DFT results

Calculations on BaPb<sub>3</sub>S<sub>4</sub> (P4/mmm) with M06-HF yield a calculated band gap of 6.31 eV. Calculations on the (1 0 1) Hf<sub>2</sub>PdH<sub>2</sub> surface (I4/mmm) (6.1 Å thick layer) with r2SCAN+SOC (remark: doubtful: it includes the strain energy of another functional's geometry) yield a surface energy of 1.96 J/m2. Calculations on P<sub>S</sub> (site 2 of 2) in a sheet of NiCuS<sub>4</sub> (on 1 of 24 sublattice sites) with DFT (PBEsol) yield a work function of 5.00 eV. Calculations on Hf<sub>2</sub>ZrTiN<sub>4</sub> (C2/m) with r2SCAN meta-GGA yield an energy of formation of -1.97 eV/atom. Calculations on Au<sub>2</sub>Rh<sub>2</sub>Ge<sub>2</sub>Se<sub>7</sub>S (Cm) with r2SCAN meta-GGA yield an energy of formation of -0.34 eV/atom. With PBEsol+SOC, we obtain for Mn substituting for Ir in NaMgIrH6 (F-43m) (1 in 4) a net spin moment of the cell of 2 μB, a largest spin moment on one atom of 1.985 μB and a largest orbital moment on one atom, in size of 0.260 μB. With DFT-LDA, we obtain for the (101) surface of Zr4RuRh (P4/mmm) (15.6 Å film) (remark: doubtful: it includes the strain energy of another functional's geometry) a surface energy of 2.18 J/m2. With DFT (PBEsol), we obtain for V<sub>Ti</sub><sup>0</sup> (site 2 of 2) in Ti<sub>2</sub>Mn<sub>2</sub>Ir<sub>2</sub>AlGe (P-4m2) (calculated in a cell of 32 atoms) a density of states within about 0.4 eV of the Fermi level of 0.564 states/eV per atom, a spin polarisation near the Fermi level of -41.21 %, a net spin moment of the cell of 7.561 μB and a largest spin moment on one atom of 2.116 μB. With r2SCAN meta-GGA, we obtain for In<sub>Zn</sub> in BaZnSe<sub>2</sub> (P4<sub>2</sub>/m) (on 1 of 8 sublattice sites) a net spin moment of the cell of 1 μB and a largest spin moment on one atom of 0.183 μB. Calculations on Sr<sub>6</sub>NiPt (P312) with HSE06 hybrid DFT (remark: doubtful: the average over energy may be far from the value at the Fermi level itself, and can even change the other way) yield a density of states within about 0.4 eV of the Fermi level of 0.546 states/eV per atom. With r2SCAN meta-GGA, we obtain for CsRbInBr<sub>5</sub> (Pmmm) an energy of formation of -1.67 eV/atom. Calculations on V<sub>Ge</sub><sup>0</sup> (site 3 of 3) in Y<sub>2</sub>Pt<sub>3</sub>PdGe<sub>4</sub> (P-4m2) (30-atom supercell, elemental reference states) with r2SCAN meta-GGA yield a defect formation energy of 2.22 eV. Calculations on ordered YAs<sub>0.2</sub>Sb<sub>0.8</sub> (I4/mmm) with HSE12 yield a density of states within about 0.2 eV of the Fermi level of 0.058 states/eV per atom. Calculations on a (001) slab of dicerium trisulfide (slab thickness of about 8 Å) with HSE06 hybrid DFT yield an ionization energy of 5.33 eV. Calculations on Mn<sub>Rh</sub> (4-fold site) in La<sub>2</sub>Rh<sub>3</sub>CuAl<sub>4</sub> (P-4m2) (on 1 of 12 sublattice sites) with r2SCAN meta-GGA yield a lattice constant a of 4.265 Å, a lattice constant c of 10.44 Å, a mean distance from the doped site to its 4 nearest neighbours of 2.584 Å and a change in volume per atom of 0.656 %. With DFT (PBEsol), we obtain for the (1 1 0) Ta<sub>2</sub>CN surface (Cmc2<sub>1</sub>) (8.2 Å thick layer) a work function of 3.08 eV.